Computed values

HSE06 hybrid DFT predicts that CuAgCo (space group #12) has a density of states within about 0.2 eV of the Fermi level of 0.260 states/eV per atom and a spin polarisation near the Fermi level of -19.08 %.

r2SCAN meta-GGA gives a (100)-oriented film of MoW<sub>2</sub>Nb<sub>2</sub>Ta (about 10 Å thick (on the ordered crystal's own axes), with Ti for the outermost Mo) a density of states within about 0.2 eV of the Fermi level of 0.946 states/eV per atom.

DFT (PBEsol) predicts that the (100) surface plane of La<sub>5</sub>P<sub>4</sub>Sb (space group #12) (18.6 Å film) has a density of states within about 0.2 eV of the Fermi level of 0.248 states/eV per atom.

HISS gives the (101) surface plane of Ti<sub>2</sub>Ge (space group #140) (3.9 Å film) a density of states within about 0.2 eV of the Fermi level of 0.420 states/eV per atom.

v2-sregTM gives Ga<sub>4</sub>Co<sub>3</sub> (space group #166) a density of states within about 0.2 eV of the Fermi level of 0.716 states/eV per atom.

HSE06 hybrid DFT predicts that the (010) surface of Pt3Sb2 (space group Ibam) (11.0 Å film) has a density of states within about 0.2 eV of the Fermi level of 0.399 states/eV per atom.

r2SCAN+SOC gives the (010) surface plane of Mo<sub>2</sub>W<sub>2</sub>Ta<sub>3</sub> (space group #2) (11.9 Å film) a density of states within about 0.2 eV of the Fermi level of 0.707 states/eV per atom.

DFT-LDA gives the (100) surface plane of NiIr<sub>2</sub>Ca<sub>2</sub> (space group #71) (6.5 Å film) (remark: doubtful) a density of states within about 0.2 eV of the Fermi level of 1.021 states/eV per atom.

r2SCAN+D3(BJ) predicts that TaHf<sub>2</sub>S<sub>3</sub>Se<sub>3</sub> (space group #146) has a density of states within about 0.2 eV of the Fermi level of 0.398 states/eV per atom.

HISS gives a (110)-oriented film of CuAgLa (about 8 Å thick (on the ordered crystal's own axes)) a density of states within about 0.2 eV of the Fermi level of 0.559 states/eV per atom.

r2SCAN+SOC gives the (10-10) surface plane of Ru<sub>3</sub>Sc<sub>3</sub>BP<sub>2</sub> (space group #189) (16.9 Å film) a density of states within about 0.2 eV of the Fermi level of 0.360 states/eV per atom.

r2SCAN meta-GGA predicts that the (100) surface of RhAs (space group Pnma) (5.6 Å film) has a density of states within about 0.2 eV of the Fermi level of 0.794 states/eV per atom.

HSE06 hybrid DFT gives the (101) surface of Nb4Mo (space group I4/m) (8.8 Å film) a density of states within about 0.2 eV of the Fermi level of 0.805 states/eV per atom.

r2SCAN meta-GGA predicts that the (110) surface of Ra2SrPtO6 (space group Fm-3m) (12.1 Å film) has a density of states within about 0.2 eV of the Fermi level of 1.012 states/eV per atom.

HISS+SOC predicts that BaAg2Al (space group R-3m) has a density of states within about 0.2 eV of the Fermi level of 0.461 states/eV per atom and a mean Fermi velocity of 6.766 10⁵ m/s.

BLYP predicts that the (001) surface of Ir8Rh2Co (space group C2/m) (5.8 Å film) has a density of states within about 0.2 eV of the Fermi level of 1.878 states/eV per atom, a spin polarisation near the Fermi level of 14.48 % and a largest spin moment on one atom of 1.226 μB.

HSE06 hybrid DFT predicts that a (001)-oriented film of NiPd<sub>2</sub> (about 12 Å thick ({110} on the underlying cubic axes), with Cu for the outermost Pd) has a density of states within about 0.2 eV of the Fermi level of 0.315 states/eV per atom, a spin polarisation near the Fermi level of -20.03 % and a largest spin moment on one atom of 1.464 μB.

r2SCAN meta-GGA gives rock-salt PuAs a density of states within about 0.2 eV of the Fermi level of 1.840 states/eV per atom, a mean Fermi velocity of 1.158 10⁵ m/s, a spin polarisation near the Fermi level of 97.57 % and a largest spin moment on one atom of 4.978 μB. In the lab, it shows an ordered moment of 0.58 μB (for Pu).

HSE06 hybrid DFT gives the (100) surface plane of MnRbSe<sub>2</sub> (space group #119) (5.9 Å film) (remark: doubtful) a density of states within about 0.2 eV of the Fermi level of 0.128 states/eV per atom.

DFT-LDA gives the (001) surface plane of In<sub>2</sub>Ca<sub>4</sub>O (space group #141) (13.7 Å film) a density of states within about 0.2 eV of the Fermi level of 0.779 states/eV per atom.

TASK predicts that the (001) surface plane of Sn<sub>2</sub>Ti<sub>2</sub>Sc<sub>2</sub>N (space group #139) (7.4 Å film) has a density of states within about 0.2 eV of the Fermi level of 0.628 states/eV per atom.

r2SCAN meta-GGA predicts that TiZr<sub>2</sub>HfN<sub>4</sub> (space group #99) has a density of states within about 0.2 eV of the Fermi level of 0.362 states/eV per atom.

r2SCAN meta-GGA gives TaW5Mo4 (space group P4/mmm) (remark: doubtful) a density of states within about 0.2 eV of the Fermi level of 0.502 states/eV per atom.

DFT-LDA gives a (010)-oriented film of RuNb<sub>3</sub> (about 9 Å thick ({110} on the underlying cubic axes)) a density of states within about 0.2 eV of the Fermi level of 0.860 states/eV per atom.